Simulation summary

trigonal Fe5RhPt2 (space group P3m1, no. 156) by MACE-MPA-0 (machine-learned potential) → atomic volume 13.5 Å³ per atom
tetragonal CoFePtNi (space group P4mm, no. 99) by r2SCAN → E_f -0.09 eV atom⁻¹
Ti3Al (space group P63/mmc), +1.2% biaxial strain in the (10-10) plane by PBEsol → E(ε) − E(0) 3.144 meV atom⁻¹, ⟨σ_∥⟩ (tension positive) 2.625 GPa
trigonal SnGe4Pb (space group P3m1, no. 156) by PET-OMAD-S (machine-learned potential) → K_0 48 GPa
trigonal AuCuIn2Bi4 (space group P3m1, no. 156), (0001) biaxial strain, ε = -1% by LDA → N(E) within ~0.2 eV of E_F 0.474 states/eV per atom
orthorhombic Nb4Au (space group Fmmm, no. 69) by PBEsol → N(E) within ~0.2 eV of E_F 0.874 states/eV per atom
cubic TiCo (space group Pm-3m, no. 221), -3.6% uniaxial deformation along [111], cell otherwise fixed by WC → N(E) within ~0.2 eV of E_F 1.169 states/eV per atom, mean Fermi velocity ⟨v_F⟩ 3.280 10⁵ m/s, degree of spin polarisation around E_F 5.36 %, tension-positive uniaxial stress -11.30 GPa
BaLa2Nb2O9 (space group I4/mmm), +0.5% uniaxial strain along [100] by HSE06 → calculated bandgap energy 2.94 eV
orthorhombic Sn6S2SeTe3 (space group Pmmm, no. 47) by r2SCAN → N(E) within ~0.4 eV of E_F 0.097 states/eV per atom
tetragonal HfGeSi2O8 (space group I-4m2, no. 119) by SevenNet-l3i5+D3(BJ) (machine-learned potential) → lowest ω_opt(Γ) (< 0 if imaginary) -109.5 1/cm
orthorhombic Hf2FeSi (space group Amm2, no. 38) by r2SCAN (remark: doubtful: the cells may be in different spin or electronic states, so their differences needn't come from the stated change) → theoretical density 11.05 g/cm3
monoclinic K4NiO4 (space group C2/m, no. 12), with the lattice vectors of Rb4NiO4 by PBEsol → N(E) within ~0.2 eV of E_F 1.019 states/eV per atom, degree of spin polarisation around E_F -99.60 %, highest spin magnetic moment among all atomic sites 0.827 Bohr magnetons